Calculated properties

At the r²SCAN level, Si-site Ba (Ba_Si) in zircon-type hafnium orthosilicate shows a Bader charge of the Ba atom in charge state +3 of 1.58 e, a Bader charge of the Ba atom in charge state +2 of 1.58 e, a Bader charge of the Ba atom in charge state +1 of 1.56 e, a Bader charge of the Ba atom in charge state 0 of 1.52 e and a Bader charge of the Ba atom in charge state -2 of 1.49 e.
According to r²SCAN, In-site Ba (Ba_In) in IGZO (R3m) has a Bader charge of the Ba atom in charge state +1 of 1.54 e.
According to r²SCAN+rVV10, a top Ba atom (originally bonded to 7 F) carrying 2 H (the surface has 2 F fewer) on BaF2(111) surface (1.48 nm² cell) has a Bader atomic charge of Ba of 1.65 e, a Σq_Bader over the ligands of -1.52 e, an outward relaxation of the Ba atom of 0.00 Å, a minimum Ba-surface bond length of 2.61 Å and a number of surface atoms still bonded to the Ba atom of 5.